Simulation summary

According to r2SCAN meta-GGA, SnGe4O9 in C2, no. 5 has a largest component of the Pockels tensor of 17.0 pm/V, a maximum electro-optic figure of merit n³r of 125 pm/V and a max. EO figure of merit n³r/εr (εr parallel to the field) of 4.99 pm/V.
At the r2SCAN meta-GGA level, Ag2GaBS4 in I-4, no. 82 shows a largest component of the Pockels tensor of 3.39 pm/V, a maximum electro-optic figure of merit n³r of 58.0 pm/V and a max. EO figure of merit n³r/εr (εr parallel to the field) of 6.17 pm/V.
At the r2SCAN meta-GGA level, Ba4Ti3O10 in Fmm2, no. 42 shows a largest component of the Pockels tensor of 22.6 pm/V, a maximum electro-optic figure of merit n³r of 244 pm/V and a max. EO figure of merit n³r/εr (εr parallel to the field) of 8.05 pm/V.
According to r2SCAN meta-GGA, BaAlGeH in P3m1, no. 156 has a largest component of the Pockels tensor of 7.37 pm/V, a maximum electro-optic figure of merit n³r of 245 pm/V and a max. EO figure of merit n³r/εr (εr parallel to the field) of 13.8 pm/V.
At the r2SCAN meta-GGA level, Zr2NiRuSb2 in I-42d, no. 122 shows a largest component of the Pockels tensor of 0.65 pm/V, a maximum electro-optic figure of merit n³r of 47.4 pm/V and a max. EO figure of merit n³r/εr (εr parallel to the field) of 1.84 pm/V.
At the r2SCAN meta-GGA level, InS in R3m, no. 160 shows a largest component of the Pockels tensor of 20.1 pm/V, a maximum electro-optic figure of merit n³r of 740 pm/V and a max. EO figure of merit n³r/εr (εr parallel to the field) of 18.8 pm/V.
At the r2SCAN meta-GGA level, Ca2Sn3O8 in P63mc, no. 186 shows a largest component of the Pockels tensor of 2.38 pm/V, a maximum electro-optic figure of merit n³r of 12.5 pm/V and a max. EO figure of merit n³r/εr (εr parallel to the field) of 1.58 pm/V.
At the r2SCAN meta-GGA level, beta-CdP2 in P43212, no. 96 shows a largest component of the Pockels tensor of 0.09 pm/V, a maximum electro-optic figure of merit n³r of 2.41 pm/V and a max. EO figure of merit n³r/εr (εr parallel to the field) of 0.22 pm/V.